| Formula | Case | Method | Remark | Result |
|---|---|---|---|---|
| amorphous In-Zn-O with In:Zn = 2:1 | O atom (bonded to 4 Zn at 1.90 to 2.11 Å), melt-quench model no. 1, without defects | r2SCAN | such values missed their lab check; a learned potential made the glass | quadrupole coupling C_Q of ¹⁷O 2.88 MHz; field-gradient asymmetry η 0.54 |
| amorphous InGaZnO4 quenched at 270 K/ps | O atom (bonded to 2 Ga and 1 Zn; 2.80 Å from the defect) at an O vacancy (charge 0; the missing O was bonded to 1 In, 1 Ga and 2 Zn; nearest metals Zn at 1.8 Å, Ga at 1.9 Å, In at 2.0 Å, Zn at 2.5 Å and Zn at 3.7 Å) | r2SCAN | such values missed their lab check; a learned potential made the glass | quadrupole coupling C_Q of ¹⁷O 5.24 MHz; field-gradient asymmetry η 0.20 |
| glassy In2O3 | O atom (bonded to 4 In; 3.21 Å from the defect) at interstitial H (charge -1; as H on metal; nearest metals In at 1.8 Å, In at 1.9 Å, In at 3.2 Å, In at 3.3 Å and In at 3.4 Å) | LAK on r2SCAN geometries | such values missed their lab check; a learned potential made the glass; usually not the lowest form at this charge; includes a lasting rearrangement of the glass | quadrupole coupling C_Q of ¹⁷O -3.17 MHz |
| amorphous In-Ga-O with In:Ga = 2:1 | O atom (bonded to 3 In and 1 Ga at 1.90 to 2.45 Å), melt-quench model no. 2, without defects | HSE06 on r2SCAN geometries | such values missed their lab check; a learned potential made the glass | quadrupole coupling C_Q of ¹⁷O 1.59 MHz |
| amorphous In-Ga-Zn-O (In:Ga:Zn = 1:4:1) | O atom (bonded to 3 Ga; 2.68 Å from the defect) at interstitial H (charge -1; as H on metal; nearest metals Ga at 1.6 Å, Ga at 1.7 Å, Ga at 2.9 Å, Ga at 3.1 Å and Ga at 3.2 Å) | HSE06 on r2SCAN geometries | such values missed their lab check; a learned potential made the glass; usually not the lowest form at this charge | quadrupole coupling C_Q of ¹⁷O 5.08 MHz |
| amorphous In-Ga-Zn oxide (In:Ga:Zn = 3:1:1) | O atom (bonded to 3 In and 1 Zn at 2.08 to 2.31 Å), defect-free, quenched sample 4 | r2SCAN with semicore states | such values missed their lab check; a learned potential made the glass | quadrupole coupling C_Q of ¹⁷O 2.70 MHz |
| amorphous In-Ga-Zn-O (In:Ga:Zn = 2:1:3) | O atom (bonded to 2 In and 2 Zn at 1.94 to 2.25 Å), melt-quench model no. 1, without defects | HSE06 on r2SCAN geometries | such values missed their lab check; a learned potential made the glass | quadrupole coupling C_Q of ¹⁷O 2.82 MHz |
| amorphous In-Ga-Zn-O (In:Ga:Zn = 2:1:1) | O atom (bonded to 2 In, 1 Ga and 1 Zn at 2.03 to 2.22 Å), melt-quench model no. 1, without defects | LAK on r2SCAN geometries | such values missed their lab check; a learned potential made the glass | quadrupole coupling C_Q of ¹⁷O -2.80 MHz |
| amorphous In-Ga-O with In:Ga = 1:2 | O atom (bonded to 1 In and 2 Ga; 3.76 Å from the defect) at an O vacancy holding two H (charge +2; as one H on metal and a hydroxyl; the missing O was bonded to 4 Ga; nearest metals Ga at 1.8 Å, Ga at 2.0 Å, Ga at 2.2 Å, Ga at 2.2 Å and Ga at 3.3 Å) | r2SCAN | such values missed their lab check; a learned potential made the glass | quadrupole coupling C_Q of ¹⁷O 5.16 MHz; field-gradient asymmetry η 0.33 |
| amorphous In-Ga-Zn-O (In:Ga:Zn = 2:1:2) | O atom (bonded to 1 In, 1 Ga and 1 Zn; 3.68 Å from the defect) at an O vacancy (charge +2; the missing O was bonded to 2 In, 1 Ga and 1 Zn; nearest metals Zn at 2.0 Å, Ga at 2.4 Å, In at 2.4 Å, In at 2.4 Å and Zn at 3.2 Å) | r2SCAN | such values missed their lab check; a learned potential made the glass; includes a lasting rearrangement of the glass | quadrupole coupling C_Q of ¹⁷O 2.80 MHz; field-gradient asymmetry η 0.87 |
| amorphous In-Ga-Zn-O (In:Ga:Zn = 1:2:1) | O atom (bonded to 1 In and 2 Zn; 2.92 Å from the defect) at an O vacancy holding one H (charge -1; as H on metal; the missing O was bonded to 1 Ga and 3 Zn; nearest metals Zn at 1.7 Å, Zn at 1.8 Å, Zn at 2.3 Å, Ga at 2.8 Å and In at 3.5 Å) | r2SCAN | such values missed their lab check; a learned potential made the glass; metals trap two of the electrons, and in HSE06 such forms are almost never as stable as charge +1 | quadrupole coupling C_Q of ¹⁷O 3.88 MHz; field-gradient asymmetry η 0.47 |
| amorphous Ga-Zn-O with Ga:Zn = 1:5 | O atom (bonded to 1 Ga and 3 Zn; 2.67 Å from the defect) at an O vacancy holding one H (charge +1; as H on metal; the missing O was bonded to 1 Ga and 2 Zn; nearest metals Ga at 1.9 Å, Zn at 2.0 Å, Zn at 2.6 Å, Zn at 2.8 Å and Zn at 2.9 Å) | HSE06 on r2SCAN geometries | such values missed their lab check; a learned potential made the glass; includes a lasting rearrangement of the glass | quadrupole coupling C_Q of ¹⁷O 2.63 MHz |